Calculated properties

Crystal  Space group  Case  Functional  Result
VSn2S6  R-3  -  LDA  theoretical band gap 0.0 eV
La3FeAl3Si2  P-62m  -  LDA  theoretical band gap 0.0 eV
(110) InBN2 surface  I-42d  6.3 Å film  HSE06  surface energy 1.2 J/m2
(001) SrY2F8 surface  C2  15.4 Å film  r2SCAN  surface energy 0.6 J/m2